Simulation summary

Formula; Space group; Case; Method; Remark; Work function [eV]
AuCu2In4; C2/m; (100) surface, 10.7 Å film; DFT-PBEsol; -; 4.24
YNi4As2; #136; (001) face, 5.6 Å slab; DFT-PBEsol; -; 4.18
Co4Pd; #166; (10-11) face, 4.4 Å slab; hybrid DFT (HSE06); doubtful: the cells may be in different spin or electronic states, so their differences needn't come from the stated change; 4.20
AgSnMnTe3; -; (001) thin film, approximately 9 Å thick, indexed in the unit cell of the ordered structure; DFT (LDA); -; 5.00
AuCu2; I4/mmm; (110) surface, 10.8 Å film; WC; -; 5.10
TiPtSi2; #31; (100) face, 10.0 Å slab; MS-B86bl; -; 4.23
Ce2O2S; #164; (11-20) face, 3.9 Å slab; PBEsol+SOC; -; 2.16
Ti2Pt3Cu3; #155; (10-10) face, 8.1 Å slab; r²SCAN+rVV10; -; 4.57
Mn3Cu4Ge2; -; (10-10) thin film, approximately 12 Å thick, indexed in the unit cell of the ordered structure; DFT-PBEsol; -; 4.39
Au6Ag5In; -; (001) film, about 12 Å thick ({110} on the underlying tetragonal axes), with Hg for the outermost Au; hybrid DFT (HSE06); doubtful; 4.18
Co2Ag; #164; (10-10) face, 9.1 Å slab; DFT (r2SCAN); -; 4.68
TaAl; I41/amd; (101) surface, 10.7 Å film; r²SCAN+SOC; -; 4.32
V2GaC MAX phase; -; (11-20) face, 5.8 Å slab; DFT (r2SCAN); -; 3.90
CoPdNi2; #187; (11-20) face, 5.1 Å slab; hybrid DFT (HSE06); doubtful: the run may have ended in a false, metastable or unconverged electronic or spin state; 4.40
CoCuAl5; #160; (11-20) face, 7.0 Å slab; DFT (r2SCAN); -; 4.19
Nb2VSi2; #127; (100) face, 13.0 Å slab; DFT (r2SCAN); -; 4.20
Ir3Rh; #221; (111) face, 4.4 Å slab; DFT-PBEsol; -; 5.45
TiNi3Zn2; #123; (101) face, 10.5 Å slab; DFT (r2SCAN); -; 4.36
CrTiCN; P4mm; (110) surface, 10.4 Å film; hybrid DFT (HSE06); doubtful; 3.77
HfZr5In4; #123; (110) face, 8.8 Å slab; r²SCAN+SOC; -; 3.93
Sc6GeSe2S3; #12; (010) face, 11.2 Å slab; HSEsol; -; 3.03
Au4Ag5In; -; (100) thin film, about 7 Å thick, orientation given in the ordered crystal's axes, with platinum in place of the outermost silver; TM; doubtful; 4.97
La4ZnAl2; #166; (10-11) face, 8.9 Å slab; mBEEF; -; 2.99
MnFe2Ni3; #38; (110) face, 3.7 Å slab; hybrid DFT (HSE06); doubtful; 3.75
Cu4MnSe4; #121; (001) face, 16.7 Å slab; hybrid DFT (HSE06); doubtful: this k-mesh is coarse for a metal; 4.74
Pt5Cu; #12; (100) face, 11.6 Å slab; r²SCAN+SOC; -; 5.73
Ca2Pd2Bi; #127; (100) face, 7.8 Å slab; DFT (r2SCAN); doubtful; 2.88
TaWS2Se2; #8; freestanding sheet, 1 ML; DFT (LDA); doubtful; 5.97
ScZrZn2; P4/mmm; (110) surface, 6.9 Å film; HSEsol+SOC; -; 3.95
Ba2IrNiZn6; #166; (10-10) face, 7.6 Å slab; DFT-PBEsol; -; 3.05
PdAu4Ag3; #139; (100) face, 4.0 Å slab; HSE12s; doubtful; 4.76
In3Sn; #221; (111) face, 13.6 Å slab; hybrid DFT (HSE06); -; 3.93